First-principles data

reaction HfH(cyclo[CCHCHCHCH])CpCl* → HfHCpCl* + cyclo[CCHCHCHCH]* on Hf/N-terminated HfN(100)
functional: rev-vdW-DF2
remark: this method missed its lab check
reaction barrier measured from the adsorbed reactant: 1.61 eV

reaction Ru(Me-amd)2(CO)2* → Ru(Me-amd)(CO)2* + Me-amd* on Ru(0001) precovered with 7.5 O per nm², 1.59 nm² cell, Me-amd: N,N'-dimethylacetamidinate
functional: RPBE//rev-vdW-DF2
remark: the barrier may be far too high, as the path may not begin at the reactant's lowest pose; the reactant is unbound in this method, so this means little
reaction barrier measured from the adsorbed reactant: 1.05 eV